Simulation summary

gaseous Y(OH)3, name: trihydroxoyttrium by ωB97M-V//ωB97X-D3(BJ) (remark: a structure keeps a stray imaginary mode) -> contribution of yttrium 5s atomic orbitals to the molecular orbital holding the excess electron in the relaxed anion 44 %, contribution of yttrium 4d atomic orbitals to the molecular orbital holding the excess electron in the relaxed anion 15 %, share of the attached electron's orbital in the relaxed anion not accounted for by the isolated atoms' occupied shells 39 %, r_rms (added-electron orbital, anion at its optimized geometry) 3.2 Å
rutile cell of 8 TiO₂ formula units in which tin replaces 1 of the titanium atoms, stress-free, space group C2/m, the ideal rutile cell's axes a ≤ b by LDA (remark: the same calculation in r2SCAN+rVV10 missed its lab check; undoped rutile TiO2 comes out much too soft) -> soft TO mode frequency for E ∥ a 34 cm-1, soft-mode frequency ωs in the b direction 34 cm-1, frequency of the soft mode polarized along c 93 cm-1, proportion of the ionic dielectric response along a arising from the soft phonon 0.70, proportion of the ionic dielectric response along b arising from the soft phonon 0.70, fractional soft-mode contribution to ε_ion along c 0.53
indium zinc oxide (amorphous, 1 In per 1 Zn), O atom (bonded to 1 In and 3 Zn; 3.19 Å from the defect) at an O vacancy holding one H (charge +1; as H on metal; the missing O was bonded to 1 In and 3 Zn; nearest metals Zn at 1.9 Å, Zn at 2.0 Å, Zn at 2.1 Å, Zn at 2.7 Å and In at 3.0 Å) by HSE06 on r2SCAN geometries (remark: such values missed their lab check; a learned potential made the glass; includes a lasting rearrangement of the glass) -> NQCC C_Q for ¹⁷O -1.83 MHz
bare W(110) surface, tetrakis(dimethylamido)hafnium adsorbed on a full inhibitor layer of trimethoxy(phenyl)silane (bound by SiPh(OMe)3 → SiC9H13O3* + ½ H2; 1.3 per nm²), less one molecule per cell,, supercell area of 1.48 nm² by transition-state theory on optB88-vdW//r2SCAN+rVV10 (remark: not checked against measurements; with estimated vibrations) -> Arrhenius E_des for intact molecular desorption at 250 °C 2.57 eV, decadic logarithm of the molecular desorption rate constant in s⁻¹ at 150 °C -7.0, decadic logarithm of the molecular desorption rate constant in s⁻¹ at 250 °C -1.1, decadic logarithm of the molecular desorption rate constant in s⁻¹ at 350 °C 2.9
amorphous InGaZnO4 (cooled at 270 K/ps), Ga atom (neighbours O at 1.81, 1.85 and 1.99 Å; H at 1.55 Å; nearest metal Zn at 2.70 Å; 1.55 Å from the defect) at interstitial H (charge -1; as H on metal; nearest metals Ga at 1.6 Å, Zn at 3.0 Å, In at 3.0 Å, Zn at 3.1 Å and Ga at 3.2 Å) by LAK on r2SCAN geometries (remark: such values missed their lab check; a learned potential made the glass; usually not the lowest form at this charge; includes a lasting rearrangement of the glass) -> NQCC C_Q for Ga-71 33.7 MHz, asymmetry parameter η of the electric field gradient tensor 0.66
Al-doped HfO₂/SiO₂/Si(001), Si atom (bonded to 3 Si at 2.35 to 2.37 Å; 0.0 Å from the defect's centre; 0.4 Å into the Si from the Si/SiO2 interface at the channel's lower face) at a Si dangling bond (backed by three Si) (charge -1; 0.4 Å into the Si from the Si/SiO2 interface at the channel's lower face) in a stack by r2SCAN ΔSCF on HSE06 geometries (remark: atoms' shifts narrowly missed their lab check; one small model of the interface; the frozen core made Si's shifts 12% too large in test molecules) -> XPS binding-energy shift of Si 2p from the same atom's defect-free value -1.44 eV
pristine Cu(111), C atom (bonded to 3 H and C) of intact adsorbed BuSH, coverage 1.14 × 10¹⁴ cm⁻² by r2SCAN ΔSCF on r2SCAN+rVV10 geometries (remark: not checked against measurements) -> initial-state part of the C 1s shift (relative to C bonded to 3 H and C in gaseous BuSH, after adding the adsorbate-free surface's work function) 0.85 eV
non-polar orthorhombic (Pbcn) HfO2 with Zr on 75% of the cation sites, with the dopants filling adjacent cation planes in turn, normal to the polar phase's a axis, Zr₂₄Hf₈O₆₄ supercell, zero stress by r2SCAN+rVV10 -> Zr effective coordination number 5.8, average length of bonds to Zr 2.095 Å, Hf effective coordination number 5.8, average length of bonds to Hf 2.085 Å, O effective coordination number 2.9, average length of bonds to O 2.092 Å